Formula, Symmetry, Functional, Result
Pd3TaTi2, Cmmm, r²SCAN, elastic stiffness C44 91.7 GPa; elastic stiffness C55 93.2 GPa; elastic stiffness C66 83.9 GPa
C14H14N4O4Zn, Cc, r2SCAN+rVV10, elastic stiffness C11 22.7 GPa; elastic stiffness C12 11.1 GPa; elastic stiffness C13 18.6 GPa; elastic stiffness C22 13.8 GPa; elastic stiffness C23 13.8 GPa; elastic stiffness C33 34.9 GPa
Ca3Ga5, Cmcm, r²SCAN, elastic stiffness C11 102 GPa; elastic stiffness C12 31.7 GPa; elastic stiffness C13 30.6 GPa; elastic stiffness C22 102 GPa; elastic stiffness C23 23.6 GPa; elastic stiffness C33 100 GPa
In2Te5(II), C2/c, r2SCAN+rVV10, elastic stiffness C46 0.2 GPa
C4H12AlN, P21/c, r2SCAN+rVV10, elastic stiffness C11 17.6 GPa; elastic stiffness C12 5.8 GPa; elastic stiffness C13 4.3 GPa; elastic stiffness C22 16.0 GPa; elastic stiffness C23 4.2 GPa; elastic stiffness C33 16.4 GPa
Cu3O2(BO3), P21/c, r²SCAN, elastic stiffness C44 86.9 GPa; elastic stiffness C55 38.3 GPa; elastic stiffness C66 25.9 GPa; elastic stiffness C15 11.5 GPa; elastic stiffness C25 6.7 GPa; elastic stiffness C35 58.1 GPa
Sr7Ge3, P63mc, r²SCAN, elastic stiffness C11 43.0 GPa; elastic stiffness C12 23.3 GPa; elastic stiffness C13 15.3 GPa; elastic stiffness C33 26.8 GPa; elastic stiffness C44 16.2 GPa
O4TiV, Pmn2_1, r2SCAN+U, elastic stiffness C11 332 GPa; elastic stiffness C12 119 GPa; elastic stiffness C13 106 GPa; elastic stiffness C22 342 GPa; elastic stiffness C23 152 GPa; elastic stiffness C33 196 GPa
MnC6O6N2H6S2F6, P-1, r2SCAN+U+rVV10, elastic stiffness C44 3.3 GPa; elastic stiffness C55 9.7 GPa; elastic stiffness C66 16.9 GPa; elastic stiffness C14 -0.2 GPa; elastic stiffness C15 -0.2 GPa; elastic stiffness C16 3.4 GPa
Sb2O5, Cmmm, r²SCAN, elastic stiffness C44 70.2 GPa; elastic stiffness C55 67.5 GPa; elastic stiffness C66 26.6 GPa
MgO16P4Sn2Sr2Zn2, P1, r²SCAN, elastic stiffness C11 82.1 GPa; elastic stiffness C12 31.2 GPa; elastic stiffness C13 33.8 GPa; elastic stiffness C22 67.6 GPa; elastic stiffness C23 30.7 GPa; elastic stiffness C33 89.8 GPa
Cu2Mg2Sr, C2/m, r²SCAN, elastic stiffness C44 29.4 GPa; elastic stiffness C55 17.6 GPa; elastic stiffness C66 20.9 GPa; elastic stiffness C15 -5.2 GPa; elastic stiffness C25 -0.3 GPa; elastic stiffness C35 -3.0 GPa
Ba3CrN4, Pnma, r²SCAN, elastic stiffness C44 22.9 GPa; elastic stiffness C55 33.3 GPa; elastic stiffness C66 33.8 GPa
Bi6O16P2Ti, C2, r²SCAN, elastic stiffness C44 35.7 GPa; elastic stiffness C55 42.0 GPa; elastic stiffness C66 26.4 GPa; elastic stiffness C15 13.4 GPa; elastic stiffness C25 3.3 GPa; elastic stiffness C35 11.8 GPa
AgInLa2, Fm-3m, r²SCAN, elastic stiffness C11 59.8 GPa; elastic stiffness C12 44.5 GPa; elastic stiffness C44 24.2 GPa
C18H16CuNa2O16, P-1, r2SCAN+rVV10, elastic stiffness C45 6.4 GPa; elastic stiffness C46 -3.6 GPa; elastic stiffness C56 -7.0 GPa